Calculated properties

CdMgTe2 (#122)
functional: r2SCAN+rVV10
density: 4.79 g/cm³
energy above competing phases: 3 meV/atom
cohesive energy: 2.81 eV/atom

SiS2 (#199)
functional: r2SCAN
formation energy: -0.7 eV/atom
measured: SiS2 (Ibam): formation enthalpy -250.6 kJ/mol, or -0.8658 eV/atom (298 K)